Computed values

crystal & space group & functional & remark & energy of formation [eV per atom] \\
\hline
monoclinic ordered InP$_{0.5}$As$_{0.5}$ & Cm, monoclinic & SCAN & doubtful: it includes the strain energy of another functional's geometry & -0.3 \\
monoclinic ordered Cd$_{0.5}$Hg$_{0.5}$S$_{0.25}$Se$_{0.75}$ & Pm, monoclinic & MACE-MPA-0 (machine-learned potential) & - & -0.4 \\
orthorhombic Ti$_2$Nb$_2$Co$_3$Ru & Fmmm, orthorhombic & MACE-MPA-0 (machine-learned potential) & doubtful: it relaxed to a cell whose proportions differ from the given one's by over 8% & -0.2 \\
tetragonal RbAlHf$_2$S$_6$ & P4/mmm, tetragonal & DFT-PBE & - & -1.2 \\